DFT results

formula	space group	case	method	remark	result
HfO2	Pca21	Al on Hf's site, charge +1, spin 1, about C1 symmetry, nucleus: O with 3 Hf at 2.02 to 2.20 Å, 2.65 Å from the atom with the most spin	r²SCAN on HSE06 geometries	a lower, rearranged state exists; the electron may be partly the host's own; in a test radical the isotropic part was over 25% off the all-electron value	isotropic ¹⁷O hyperfine constant A_iso -6.06 MHz; A_dip(¹⁷O) (A∥ = A_iso + 2A_dip) -6.15 MHz
α-Al2O3	-	O-site N, charge +2, spin 1/2, about C1 symmetry, nucleus: O with 4 Al at 1.85 to 2.01 Å, 2.41 Å from the atom with the most spin	r²SCAN on HSE06 geometries	in a test radical the isotropic part was over 25% off the all-electron value	isotropic ¹⁷O hyperfine constant A_iso -19.0 MHz; A_dip(¹⁷O) (A∥ = A_iso + 2A_dip) -16.1 MHz
alpha-quartz SiO2	P3221	F–P defect pair (F_O–P_Si), charge +1, spin 1/2, about C1 symmetry, nucleus: O with 1 P at 1.53 Å and 1 Si at 1.68 Å, 1.53 Å from the atom with the most spin	DD-PBE0 on HSE06 geometries	this charge is never the stable one	isotropic ¹⁷O hyperfine constant A_iso -64.3 MHz; A_dip(¹⁷O) (A∥ = A_iso + 2A_dip) -19.1 MHz; ¹⁷O quadrupole coupling constant -7.33 MHz; integrated spin magnetization in the atom's Voronoi volume 0.102 electrons
hafnium zirconium oxide (HfZrO4)	Pc	vacancy–vacancy defect pair (V_Hf–V_O), polar orthorhombic phase, Hf and Zr in alternate (001) planes, charge -1, spin 1/2, on the O site with 2 Hf and 1 Zr at a mean 2.11 Å, about C1 symmetry, nucleus: O with 1 Hf at 2.09 Å and 2 Zr at 2.10 to 2.12 Å, 2.72 Å from the atom with the most spin	PBEsol on HSE06 geometries	this charge is never the stable one	isotropic ¹⁷O hyperfine constant A_iso -4.18 MHz; A_dip(¹⁷O) (A∥ = A_iso + 2A_dip) -4.42 MHz; ¹⁷O quadrupole coupling constant 1.19 MHz; integrated spin magnetization in the atom's Voronoi volume 0.027 electrons
indium gallium zinc oxide (InGaZnO4)	P2/m	Zn-on-Ga antisite, Ga and Zn ordered in rows, charge 0, spin 1/2, about Cs symmetry, nucleus: O with 1 Zn at 2.00 Å and 3 In at 2.16 to 2.17 Å, 2.89 Å from the atom with the most spin, mean of 2 alike	PBEsol on HSE06 geometries	-	isotropic ¹⁷O hyperfine constant A_iso -5.91 MHz; A_dip(¹⁷O) (A∥ = A_iso + 2A_dip) -8.30 MHz; integrated spin magnetization in the atom's Voronoi volume 0.052 electrons